{"formula": "Al3BiO6", "sg": "Cm", "xc": "PBE", "avg. NN distance at the Bi site (4 neighbors) [Å]": 2.279}
{"formula": "AlBiO3", "sg": "C2/m", "xc": "PBE", "avg. NN distance at the Bi site (4 neighbors) [Å]": 2.289}